DFT results

[DFT (PBEsol)] InO₄Sb₃Se₂ (Amm2), at 8 gigapascals: longest distance from O to its first shell of neighbours = 2.591 Å, change in volume = -8.136 %
[rev-vdW-DF2] AlBN₂ (P-3m1): volume = 12.4 Å³/atom